First-principles data

Within LAK on r2SCAN geometries, a Ga atom (bonded to 4 O; 2.60 Å from the defect) at an O vacancy holding two H (charge 0; as two H on metals; the missing O was bonded to 3 Ga; nearest metals Ga at 1.9 Å, Ga at 2.2 Å, Ga at 2.6 Å, Ga at 2.7 Å and Ga at 2.9 Å) in amorphous Ga2O3 (remark: such values missed their lab check; a learned potential made the glass; the sign means little, as η is near 1) is found to have a ⁷¹Ga quadrupole coupling constant (C_Q) of 30.9 MHz.

Within HSE06 on r2SCAN geometries, a Ga atom (bonded to 4 O; 3.26 Å from the defect) at an O vacancy holding two H (charge 0; as two H on metals; the missing O was bonded to 3 Ga; nearest metals Ga at 1.9 Å, Ga at 2.3 Å, Ga at 2.4 Å, Ga at 2.9 Å and Ga at 3.0 Å) in amorphous In-Ga mixed oxide with a molar In-to-Ga ratio of 1:2 (remark: such values missed their lab check; a learned potential made the glass; the sign means little, as η is near 1) is found to have a ⁷¹Ga quadrupole coupling constant (C_Q) of 23.0 MHz.